DFT results

At the hybrid DFT (HSE06) level, Bi on the P site in Ag3PS4 (space group Pmn2_1, No. 31) (site fraction 1/4) (remark: doubtful: it includes the strain energy of another functional's geometry) shows a substitution energy E_sub of 1.92 eV.
According to hybrid DFT (HSE06), Sc2Te3 (010) (space group C2/c, No. 15) (slab thickness = 6.1 Å) has a specific surface energy of 0.37 J m-2.
According to PBEsol+SOC, Cu2CoRu (space group P4/mmm, No. 123) has a magnetic moment of 0.47 μ_B/atom.
According to DFT-PBEsol, Sn on the Sb site in Ba3Sb2P (space group P-62m, No. 189) (25% Sn-doped) (remark: doubtful: the moment doesn't fit the electron count, so bands are partly filled on this k-mesh) has a computed energy gap between occupied and unoccupied states of 0.000 eV.
According to PET-OMAD-S (machine-learned potential), GaNaK2H6 (space group Fm-3m, No. 225) has a volume of 13.0 Å^3/atom.
According to hybrid DFT (HSE06), Al on the Ge site in PtLaGeSi (space group P2_1/m, No. 11) (site fraction 1/8) has a substitution energy E_sub of 0.15 eV.
At the DFT (r2SCAN) level, the (100) surface of V2Pd (space group P4/nmm) (5.9 Å film) (remark: doubtful) shows an electronic DOS in a window of about ±0.2 eV centered on the Fermi energy of 0.670 states/eV per atom, a DOS spin polarization near E_F of 42.22 % and a maximum spin magnetic moment on a single atom of 2.072 μ_B.
At the AK13 level, BeSeO (space group P2_13, No. 198) shows an average high-frequency dielectric constant of 6.990, a direction-averaged n(0) of 2.644 and an extraordinary minus ordinary refractive index of 0.000.
According to DFT (r2SCAN), I substituting for S (next to 4 Hg) in Hg3ZnS2Se2 (space group Pmm2) (1 in 8) (remark: doubtful) has a substitution energy E_sub of 0.28 eV.
According to hybrid DFT (HSE06), Al2Fe3 (space group Fdd2, No. 43) has a computed band gap E_g of 0.00 eV.
At the hybrid DFT (HSE06) level, a neutral missing Cs atom (next to 4 F and 2 H) in Cs5HF4 (space group I4/m, No. 87) (30 atoms per supercell) shows a computed largest E_g near the Fermi energy of 4.229 eV, a computed energy gap between occupied and unoccupied states of 0.288 eV, a total spin magnetic moment of the cell of 1 μ_B and a maximum spin magnetic moment on a single atom of 0.366 μ_B.
According to DFT-PBEsol, Mo5Nb4Ta (space group P4/mmm, No. 123) has a formation energy from the elements of -0.14 eV per atom.
At the hybrid DFT (HSE06) level, a neutral missing S atom (site 1 of 3) in a sheet of PtHf2S3Se3 (vs. pure elements, 27 atoms/cell) shows a formation energy E_f of 1.97 eV.
According to HISS, a sheet of 4H-AgI (space group P63mc) (3 layers) has a computed direct gap E_g,dir of 3.188 eV and a hole effective mass m_h* harmonically averaged over directions of 0.675 m_e. Experiment gives bulk AgI (wurtzite, P63mc) a band gap of 2.8 eV (300 K).
At the hybrid DFT (HSE06) level, NaGeBiTe3 (11-20) (space group P3m1, No. 156) (slab thickness = 8.6 Å) shows an IP of 4.84 eV.
According to hybrid DFT (HSE06), AuPt2Fe (11-20) (space group R-3m, No. 166) (slab thickness = 8.3 Å) has a computed band gap E_g of 0.00 eV.